First-principles data

Formula  Space group  Case  Theory  Energy of formation [eV]
MgSc3N  P1  neutral Sc vacancy (site 1 of 6), 30-atom cell, from the pure elements  DFT (PBEsol)  3.21
Ca2AuCu  P4/mmm  neutral Au vacancy, 32-atom cell, from the pure elements  DFT (PBEsol)  1.54